Computed values

Calculations on a free-standing (001) film of 6 cation layers cut from polar orthorhombic (Pca21) ZrO2 (polar axis c, with 1 × (OH⁻ added on the positive face and H⁺ added on the negative face) per 27 Å² cell) with r2SCAN+rVV10 (remark: not checked against measurements; sensitive to the arrangement of H) yield a vacuum level at the polarization's positive face minus that at its negative face of -0.04 eV.

Calculations on a free-standing (001) film of 6 cation layers cut from polar orthorhombic (Pca21) Hf0.5Zr0.5O2 (polar axis c, Hf and Zr in alternate planes, at +1.5% biaxial strain, with 1 × (OH⁻ added on the positive face and H⁺ added on the negative face) per 27 Å² cell) with PBEsol on r2SCAN+rVV10 geometries (remark: not checked against measurements; sensitive to the arrangement of H) yield a vacuum level at the polarization's positive face minus that at its negative face of 0.36 eV.

Calculations on a freestanding HfO2 membrane with (101) faces and 8 cation layers, derived from the polar oIII polymorph (Pca2_1) (polar c axis, F⁻ adsorption on the positive face and F-for-O substitution on the negative face, 2 of each per 36 Å² surface cell) with r2SCAN+rVV10 (remark: not checked against measurements; it may have no barrier to the lower form; only metastable) yield a vacuum level at the polarization's positive face minus that at its negative face of 0.46 eV and a change in ionisation energy from the bare film (from the bulk band edge, mean of both faces) of 0.38 eV.